Relaxed structures from a DFT study of Ge on Si's site at the C core of the 90° Shockley partial in SiC (F-43m)

They can include metastable forms and reference structures, such as a clean host or a free molecule. Learned potentials proposed many of the starting structures, and made any amorphous part.

The defect in the dipole's cell (C288GeSi287), relaxed in r2SCAN:
576
Lattice="15.0888 -15.1411 0.0158 16.9147 15.1411 -0.0209 0 0 12.3218" pbc="T T T"
Si 17.46 -12.291 0.014
C 12.053 -10.414 0.01
C 17.399 -10.407 0.014
Si 13.837 -9.778 0.009
C 8.438 -7.881 0.018
C 13.823 -7.882 0.006
C 19.148 -7.871 0.009
Si 15.611 -7.255 0.02
Si 10.235 -7.24 0.006
C 15.645 -5.363 0.005
C 20.93 -5.382 0.006
Si 22.702 -4.787 0.022
Si 6.6 -4.694 0.011
Si 17.433 -4.734 0.003
C 22.754 -2.901 0.024
C 27.846 -2.917 0.007
C 6.524 -2.804 0.006
C 12.194 -2.822 0.001
C 17.539 -2.844 0.001
Si 2.874 -2.196 0.011
Si 14.032 -2.19 0.005
C 2.615 -0.309 0.032
C 14.293 -0.309 0.005
Si 0.81 0.32 0.004
Si 6.05 0.36 0.017
C 16.278 2.213 -0.002
C 27.267 2.158 0.005
Si 18.079 2.844 -0.005
Si 29.043 2.83 -0.007
Si 12.824 2.9 0
C 18.153 4.734 0.001
C 23.547 4.683 0.029
C 12.867 4.766 0.005
Si 25.349 5.332 0.005
Si 14.629 5.379 0.002
Si 19.949 5.355 0.005
C 9.341 7.241 -0.003
C 14.636 7.256 0.006
C 19.966 7.254 0.002
Si 11.105 7.852 0.019
Si 16.4 7.888 0
Si 21.755 7.888 0.007
C 11.082 9.714 0.047
C 16.363 9.775 -0.004
C 21.73 9.79 -0.004
Si 12.828 10.355 0.005
Si 18.127 10.409 -0.007
C 18.03 12.298 -0.015
Si 14.471 12.907 -0.017
Si 10.914 0.501 0.138
Si 23.543 2.756 0.065
Si 24.524 -2.324 0.17
C 25.057 -0.5 0.606
Si 8.814 0.505 1.165
C 26.591 -0.494 1.316
C 9.409 -2.731 1.449
C 13.052 -12.935 1.546
C 14.739 -10.406 1.549
C 20.034 -10.37 1.531
Si 16.508 -9.774 1.549
C 11.129 -7.885 1.547
C 21.781 -7.883 1.539
Si 12.929 -7.253 1.548
Si 18.265 -7.252 1.546
C 12.966 -5.351 1.548
C 18.293 -5.369 1.543
C 7.549 -5.296 1.548
Si 20.068 -4.754 1.545
Si 9.367 -4.66 1.508
Si 14.772 -4.728 1.546
C 20.15 -2.869 1.54
C 14.879 -2.834 1.548
Si 11.338 -2.15 1.527
Si 16.697 -2.203 1.539
C 22.172 -0.382 1.489
C 16.936 -0.317 1.526
Si 18.761 0.311 1.498
Si 30.173 0.312 1.511
C 3.263 2.224 1.535
C 13.647 2.222 1.541
C 18.96 2.2 1.528
C 8.449 2.319 1.465
Si 20.794 2.805 1.533
Si 4.984 2.901 1.517
Si 10.2 2.947 1.524
Si 15.425 2.852 1.541
C 15.495 4.738 1.542
C 20.846 4.71 1.543
C 26.243 4.667 1.539
C 10.22 4.795 1.538
Si 6.699 5.401 1.508
Si 11.989 5.382 1.544
Si 17.274 5.369 1.541
C 17.29 7.26 1.541
C 22.665 7.253 1.55
Si 13.748 7.873 1.547
Si 19.07 7.891 1.54
C 13.714 9.75 1.548
C 19.04 9.787 1.536
Si 15.463 10.395 1.536
Si 20.82 10.431 1.535
C 15.371 12.28 1.524
Si 17.109 12.93 1.524
C 16.887 14.821 1.519
Si 14.815 -12.296 1.55
Si 11.131 -9.803 1.552
C 16.494 -7.886 1.553
Si 23.55 -7.294 1.551
Si 7.542 -7.23 1.56
C 23.544 -5.446 1.559
Si 25.293 -4.839 1.625
C 3.824 -2.813 1.555
Si 21.925 -2.273 1.554
Si 26.966 -2.329 1.555
Si 5.61 -2.145 1.568
C 5.337 -0.258 1.613
C 11.756 -0.298 1.589
Si 3.481 0.34 1.564
Si 13.499 0.332 1.56
Si 26.269 2.728 1.552
Si 22.653 5.33 1.568
C 11.99 7.244 1.556
C 25.264 -2.995 1.715
C 24.383 2.108 1.657
Si 23.92 0.232 1.869
C 9.092 -0.276 2.893
Si 8.6 -2.103 3.021
C 29.278 -0.336 3.011
Si 21.341 0.268 3.019
Si 27.402 0.265 2.963
Si 7.579 2.946 3.014
C 7.582 4.8 3.042
C 15.715 -12.927 3.089
Si 17.466 -12.289 3.092
C 12.05 -10.421 3.089
C 17.398 -10.405 3.087
Si 13.835 -9.782 3.087
Si 19.152 -9.762 3.081
C 8.441 -7.883 3.096
C 13.823 -7.886 3.086
C 19.136 -7.89 3.083
Si 15.609 -7.256 3.085
Si 20.899 -7.275 3.08
Si 10.236 -7.23 3.084
C 15.646 -5.365 3.084
C 20.905 -5.417 3.085
C 10.256 -5.301 3.071
Si 22.671 -4.846 3.092
Si 12.081 -4.703 3.087
Si 17.432 -4.735 3.083
Si 6.652 -4.637 3.093
C 22.677 -3.02 3.089
C 27.849 -2.903 3.102
C 12.164 -2.804 3.096
C 17.536 -2.847 3.08
C 6.646 -2.669 3.092
Si 2.866 -2.199 3.089
Si 14.024 -2.189 3.09
Si 19.326 -2.224 3.077
C 2.623 -0.309 3.087
C 14.296 -0.306 3.111
C 19.547 -0.335 3.056
Si 0.822 0.322 3.07
Si 10.864 0.347 3.091
Si 16.104 0.325 3.085
C 11.015 2.238 3.059
C 16.285 2.213 3.078
C 21.658 2.157 3.096
C 27.243 2.164 3.065
C 5.824 2.35 3.068
Si 18.086 2.841 3.073
Si 29.033 2.819 3.06
Si 12.789 2.857 3.076
C 12.846 4.737 3.083
C 18.158 4.736 3.078
C 23.545 4.682 3.129
Si 25.351 5.329 3.086
Si 9.344 5.399 3.073
Si 14.618 5.364 3.082
Si 19.956 5.358 3.082
C 14.629 7.245 3.085
C 9.341 7.252 3.082
C 19.976 7.264 3.08
Si 11.109 7.847 3.102
Si 16.396 7.883 3.081
Si 21.77 7.906 3.085
C 11.092 9.699 3.129
C 16.359 9.77 3.077
C 21.762 9.829 3.075
Si 12.827 10.358 3.094
Si 18.124 10.406 3.074
C 18.025 12.295 3.064
Si 14.465 12.917 3.056
Si 6.014 0.499 3.215
Si 23.532 2.758 3.185
Si 24.358 -2.348 3.267
C 23.845 -0.514 3.731
Si 8.106 0.51 4.251
C 22.305 -0.502 4.404
C 26.734 -0.38 4.548
C 8.439 2.32 4.55
C 13.038 -12.939 4.622
Si 14.809 -12.301 4.628
C 14.735 -10.41 4.628
C 20.033 -10.366 4.629
Si 11.149 -9.78 4.629
Si 16.506 -9.777 4.625
C 11.139 -7.872 4.623
C 16.491 -7.889 4.618
C 21.783 -7.881 4.619
Si 18.262 -7.256 4.621
Si 23.55 -7.284 4.637
Si 7.541 -7.231 4.636
Si 12.934 -7.247 4.625
C 12.972 -5.351 4.622
C 18.288 -5.376 4.624
C 23.546 -5.429 4.644
C 7.548 -5.3 4.633
Si 20.062 -4.768 4.623
Si 9.364 -4.662 4.623
Si 14.775 -4.728 4.624
C 20.136 -2.893 4.621
C 3.807 -2.832 4.623
C 14.885 -2.839 4.624
C 9.402 -2.734 4.619
Si 21.907 -2.329 4.611
Si 26.96 -2.272 4.632
Si 16.699 -2.204 4.621
Si 5.575 -2.146 4.628
C 16.939 -0.318 4.621
Si 3.419 0.332 4.646
Si 13.435 0.343 4.646
Si 18.742 0.315 4.603
Si 30.153 0.309 4.57
C 3.256 2.224 4.62
C 13.635 2.224 4.62
C 18.948 2.205 4.617
Si 15.422 2.848 4.617
Si 20.775 2.82 4.621
Si 26.339 2.808 4.637
Si 4.98 2.907 4.619
Si 10.194 2.901 4.598
C 15.493 4.736 4.621
C 20.839 4.72 4.627
C 26.278 4.712 4.622
C 10.216 4.767 4.609
Si 22.646 5.341 4.649
Si 6.701 5.399 4.593
Si 11.984 5.371 4.626
Si 17.274 5.365 4.619
C 11.988 7.236 4.638
C 17.289 7.256 4.62
C 22.662 7.259 4.63
Si 13.748 7.867 4.627
Si 19.069 7.886 4.62
C 13.716 9.742 4.627
C 19.036 9.78 4.614
Si 15.462 10.396 4.616
Si 20.814 10.421 4.614
C 15.369 12.286 4.602
Si 17.11 12.931 4.602
C 16.888 14.823 4.584
Si 25.302 -4.827 4.683
C 25.279 -2.975 4.74
Si 11.295 -2.153 4.651
C 5.163 -0.284 4.682
C 11.575 -0.268 4.694
C 24.557 2.142 4.741
Si 24.988 0.259 4.954
C 7.826 -0.284 5.961
Si 21.513 0.26 6.048
Si 8.319 -2.138 6.093
C 19.634 -0.338 6.102
C 29.361 -0.34 6.126
Si 27.567 0.263 6.081
C 21.689 2.158 6.138
C 5.875 2.255 6.144
Si 7.588 2.933 6.102
C 7.58 4.789 6.128
Si 9.345 5.386 6.148
C 18.03 12.298 6.146
Si 14.471 12.907 6.143
C 15.709 -12.928 6.17
Si 17.46 -12.291 6.169
C 12.053 -10.414 6.171
C 17.399 -10.407 6.162
Si 13.837 -9.778 6.17
Si 19.151 -9.746 6.16
C 8.438 -7.881 6.176
C 13.823 -7.882 6.168
C 19.147 -7.871 6.157
Si 15.611 -7.256 6.152
Si 20.913 -7.256 6.159
Si 10.235 -7.24 6.162
C 15.645 -5.363 6.167
C 20.93 -5.382 6.166
C 10.271 -5.327 6.15
Si 22.702 -4.787 6.183
Si 6.6 -4.694 6.172
Si 12.09 -4.714 6.162
Si 17.433 -4.734 6.164
C 22.754 -2.901 6.184
C 27.846 -2.917 6.168
C 6.524 -2.804 6.167
C 12.194 -2.822 6.16
C 17.539 -2.844 6.162
Si 2.874 -2.196 6.172
Si 14.032 -2.19 6.16
Si 19.338 -2.221 6.153
C 2.615 -0.309 6.193
C 14.293 -0.308 6.162
Si 0.81 0.32 6.165
Si 16.093 0.326 6.151
Si 6.05 0.36 6.178
C 16.278 2.213 6.158
C 27.267 2.158 6.166
C 11.071 2.347 6.153
Si 18.079 2.844 6.155
Si 23.543 2.757 6.226
Si 29.044 2.83 6.155
Si 12.824 2.9 6.16
C 18.153 4.734 6.161
C 23.547 4.683 6.189
C 12.867 4.766 6.166
Si 25.349 5.332 6.165
Si 14.629 5.378 6.163
Si 19.949 5.355 6.165
C 9.341 7.241 6.158
C 14.636 7.256 6.167
C 19.966 7.254 6.163
Si 11.105 7.852 6.18
Si 16.4 7.888 6.161
Si 21.754 7.888 6.167
C 11.082 9.714 6.208
C 16.363 9.775 6.157
C 21.73 9.79 6.157
Si 12.828 10.355 6.166
Si 18.127 10.409 6.154
Si 24.524 -2.324 6.331
Si 10.914 0.501 6.299
C 25.057 -0.5 6.767
Si 8.814 0.505 7.327
C 26.591 -0.494 7.477
C 9.41 -2.732 7.61
C 22.172 -0.382 7.65
C 8.449 2.319 7.627
C 13.052 -12.936 7.707
Si 14.814 -12.297 7.711
C 14.738 -10.406 7.71
C 20.032 -10.368 7.691
Si 11.127 -9.805 7.712
Si 16.512 -9.783 7.699
C 11.119 -7.887 7.703
C 16.524 -7.908 7.651
C 21.778 -7.883 7.698
Si 12.914 -7.255 7.703
Si 18.276 -7.253 7.695
Si 23.548 -7.294 7.711
Si 7.543 -7.23 7.719
C 12.966 -5.352 7.708
C 18.294 -5.369 7.704
C 23.543 -5.446 7.72
C 7.549 -5.297 7.708
Si 20.069 -4.754 7.706
Si 9.367 -4.66 7.669
Si 14.769 -4.713 7.701
C 20.151 -2.869 7.701
C 3.824 -2.813 7.716
C 14.877 -2.824 7.704
Si 21.926 -2.273 7.714
Si 26.966 -2.33 7.715
Si 11.338 -2.15 7.687
Si 16.697 -2.2 7.699
Si 5.61 -2.144 7.729
C 11.757 -0.298 7.75
C 16.936 -0.314 7.686
Si 3.48 0.342 7.725
Si 13.5 0.331 7.719
Si 18.762 0.313 7.659
Si 30.173 0.311 7.672
C 3.261 2.227 7.694
C 13.647 2.222 7.702
C 18.96 2.201 7.689
Si 26.267 2.727 7.713
Si 20.794 2.805 7.694
Si 4.983 2.903 7.677
Si 10.2 2.947 7.685
Si 15.425 2.851 7.701
C 15.495 4.738 7.703
C 20.846 4.71 7.704
C 26.24 4.666 7.699
C 10.22 4.795 7.699
Si 22.653 5.33 7.728
Si 6.698 5.401 7.668
Si 11.989 5.381 7.705
Si 17.274 5.369 7.702
C 11.989 7.244 7.717
C 17.29 7.26 7.702
C 22.666 7.253 7.71
Si 13.748 7.873 7.708
Si 19.07 7.891 7.701
C 13.714 9.75 7.709
C 19.04 9.787 7.697
Si 15.463 10.395 7.697
Si 20.82 10.431 7.696
C 15.37 12.28 7.685
Si 17.109 12.93 7.684
C 16.887 14.82 7.679
Si 25.292 -4.839 7.786
C 5.336 -0.258 7.774
C 24.383 2.107 7.817
C 25.264 -2.996 7.875
Si 23.92 0.232 8.03
C 9.092 -0.277 9.054
Si 27.4 0.263 9.124
C 15.715 -12.928 9.25
C 12.041 -10.431 9.25
C 17.395 -10.403 9.248
Si 13.822 -9.794 9.248
Si 19.15 -9.762 9.242
C 13.757 -7.911 9.247
C 19.133 -7.888 9.243
Ge 15.606 -7.256 9.246
Si 20.897 -7.275 9.241
Si 10.232 -7.231 9.245
C 20.905 -5.417 9.246
C 10.256 -5.302 9.232
C 15.647 -5.296 9.245
Si 12.081 -4.703 9.248
Si 17.439 -4.721 9.244
C 17.541 -2.837 9.241
Si 2.866 -2.199 9.25
Si 19.329 -2.219 9.238
Si 8.601 -2.103 9.182
C 2.623 -0.308 9.248
C 19.548 -0.332 9.217
C 29.278 -0.336 9.172
Si 0.822 0.322 9.231
Si 16.104 0.326 9.246
Si 21.342 0.27 9.179
C 11.015 2.238 9.22
C 16.285 2.214 9.239
C 27.24 2.16 9.226
C 5.823 2.351 9.229
Si 18.086 2.842 9.234
Si 29.028 2.814 9.221
Si 7.578 2.947 9.175
Si 12.79 2.856 9.237
C 12.846 4.736 9.244
C 18.159 4.736 9.239
C 7.58 4.801 9.203
Si 25.35 5.328 9.247
Si 9.343 5.399 9.234
Si 14.618 5.364 9.243
Si 19.956 5.359 9.243
C 14.629 7.245 9.246
C 9.34 7.252 9.243
C 19.976 7.265 9.241
Si 16.396 7.883 9.242
Si 21.77 7.906 9.246
C 16.36 9.77 9.238
C 21.762 9.829 9.236
Si 18.124 10.406 9.235
C 18.025 12.295 9.225
Si 14.465 12.916 9.217
Si 17.465 -12.288 9.253
C 8.438 -7.883 9.257
Si 22.671 -4.846 9.253
Si 6.652 -4.637 9.254
C 22.677 -3.02 9.25
C 27.848 -2.903 9.263
C 12.165 -2.804 9.257
C 6.646 -2.669 9.253
Si 14.024 -2.185 9.251
C 14.296 -0.303 9.272
Si 10.864 0.347 9.252
C 21.658 2.157 9.257
Si 23.532 2.758 9.346
C 23.544 4.682 9.29
Si 11.108 7.847 9.263
C 11.091 9.699 9.29
Si 12.827 10.358 9.255
Si 24.358 -2.348 9.428
Si 6.014 0.5 9.376
C 23.845 -0.514 9.892
Si 8.106 0.51 10.412
C 22.305 -0.502 10.565
C 26.734 -0.381 10.709
Si 30.153 0.308 10.732
C 8.438 2.32 10.71
C 16.888 14.823 10.745
C 13.037 -12.939 10.783
Si 14.808 -12.302 10.789
C 14.734 -10.41 10.789
C 20.03 -10.365 10.791
Si 11.145 -9.783 10.791
Si 16.51 -9.786 10.798
C 11.128 -7.874 10.788
C 16.521 -7.911 10.842
C 21.78 -7.881 10.782
Si 18.272 -7.257 10.793
Si 23.548 -7.284 10.798
Si 7.541 -7.231 10.798
Si 12.919 -7.25 10.792
C 12.972 -5.352 10.783
C 18.288 -5.376 10.785
C 23.545 -5.429 10.806
C 7.549 -5.301 10.794
Si 20.062 -4.767 10.784
Si 25.302 -4.827 10.845
Si 9.364 -4.663 10.784
Si 14.772 -4.714 10.791
C 20.137 -2.893 10.782
C 3.807 -2.832 10.784
C 14.883 -2.829 10.789
C 9.402 -2.734 10.78
Si 21.908 -2.329 10.772
Si 26.96 -2.273 10.793
Si 11.295 -2.153 10.812
Si 16.699 -2.2 10.783
Si 5.575 -2.145 10.789
C 5.163 -0.283 10.843
C 16.939 -0.315 10.782
Si 3.419 0.334 10.807
Si 13.436 0.343 10.809
Si 18.742 0.316 10.764
C 3.254 2.227 10.783
C 13.636 2.224 10.782
C 18.948 2.206 10.778
Si 15.422 2.848 10.778
Si 20.775 2.82 10.782
Si 26.337 2.806 10.798
Si 4.979 2.908 10.781
Si 10.194 2.901 10.759
C 15.493 4.736 10.782
C 20.839 4.721 10.788
C 26.276 4.711 10.783
C 10.216 4.767 10.769
Si 22.646 5.341 10.81
Si 6.699 5.4 10.754
Si 11.984 5.371 10.787
Si 17.274 5.366 10.78
C 11.987 7.236 10.799
C 17.289 7.256 10.781
C 22.663 7.259 10.791
Si 13.748 7.867 10.788
Si 19.069 7.887 10.781
C 13.716 9.742 10.788
C 19.036 9.78 10.774
Si 15.462 10.396 10.777
Si 20.815 10.421 10.775
C 15.369 12.286 10.763
Si 17.11 12.931 10.763
C 25.279 -2.975 10.901
C 11.575 -0.268 10.855
C 24.556 2.141 10.902
Si 24.988 0.258 11.115
C 7.825 -0.284 12.122
Si 21.513 0.259 12.209
Si 27.567 0.263 12.242
C 15.709 -12.928 12.332
Si 19.151 -9.746 12.326
Si 20.913 -7.256 12.326
C 10.271 -5.327 12.312
Si 12.09 -4.714 12.324
Si 19.338 -2.221 12.314
Si 8.319 -2.138 12.254
C 19.634 -0.338 12.263
C 29.361 -0.34 12.287
Si 16.093 0.326 12.314
C 21.689 2.158 12.299
C 5.875 2.255 12.305
C 11.071 2.347 12.314
Si 7.588 2.934 12.263
C 7.58 4.789 12.289
Si 9.345 5.387 12.308
